Computed values

1. two H on one O site, (2H)_O, in amorphous InGaZnO4 with a low density of 5.53 g/cm³, mean over sites: DD-PBE0 (remark: a learned potential made the glass; not checked against measurements) reaction energy (eV/H) for vacancy filling from gaseous H2, empty q = 0, filled q = 0, Fermi level pinned at the CBM, negative = favorable 0.12 eV, reaction energy (eV/H) for vacancy filling from gaseous H2, empty q = +2, filled q = 0, Fermi level pinned at the CBM, negative = favorable -0.40 eV